Simulation summary

With rev-vdW-DF2, we obtain for a B_Te center in A15 Nb3Te (sublattice concentration 1/8) a mean density of states in a window of roughly ±0.4 eV centred on E_F of 0.521 states/eV per atom.
With r2SCAN+rVV10, we obtain for a Nb_Ni center in L12 Ni3Ge (sublattice concentration 1/24) a mean density of states in a window of roughly ±0.4 eV centred on E_F of 0.655 states/eV per atom.